Calculations on Al1 Mg2 N1 O2 (I4/mmm, No. 139) with DFT-HSE06 yield a calculated least direct gap of 5.83 eV.
Calculations on O6 Pb1 Zr2 (P2₁/c, No. 14) with DFT-HSE06 yield a calculated least direct gap of 2.22 eV.
Calculations on Cu3Ta7O19 (P63/m) with DFT-HSE06 yield a calculated least direct gap of 2.69 eV, a calculated band gap with spin-orbit coupling of 2.49 eV, a density of 8.62 g/cm³ and an energy above competing phases of 15 meV/atom.
With DFT-HSE06, we obtain for In1 Rh3 S2 Sn1 (R3̄m, No. 166) (no spin) a calculated least direct gap of 0.52 eV and a density of 8.19 g/cm³.
Calculations on In2SnTe (I-42d) with r2SCANh yield a calculated least direct gap of 0.45 eV, a density of 5.46 g/cm³ and an energy above competing phases of -4 meV/atom.
Calculations on Al1 Cd1 Cu1 S3 (Cm, No. 8) with r2SCANh yield a calculated least direct gap of 1.81 eV, a calculated band gap with spin-orbit coupling of 1.81 eV, a density of 4.05 g/cm³ and an energy above competing phases of 29 meV/atom.
With DFT-HSE06, we obtain for Cd2Nb2O7 (I41md) a calculated least direct gap of 4.00 eV.
With DFT-HSE06, we obtain for Bi3 Lu5 S12 (P2₁/m, No. 11) a calculated least direct gap of 2.52 eV.
Calculations on Al1 Ba1 La2 N1 O4 (I4/mcm, No. 140) with DFT-r2SCAN yield a calculated least direct gap of 2.02 eV.
Calculations on Po3 Y2 (Fddd, No. 70) with DFT-HSE06 yield a calculated least direct gap of 0.94 eV and a calculated band gap with spin-orbit coupling of 0.00 eV.
Calculations on MgSnO3 (Ibca) with DFT-HSE06 yield a calculated least direct gap of 4.01 eV, a calculated band gap with spin-orbit coupling of 3.96 eV, a density of 5.54 g/cm³ and an energy above competing phases of 12 meV/atom. Measurements on MgSnO3 (phase not stated) find an optical gap of 3.38 eV (film, direct allowed, spray-deposited from 1:1 Mg:Sn solution, annealed at 500 C, Tauc plot).
With DFT-HSE06, we obtain for ordered Sb₂Se₂.₆₂₅S₀.₃₇₅ (P1̄, No. 2) a calculated least direct gap of 1.53 eV.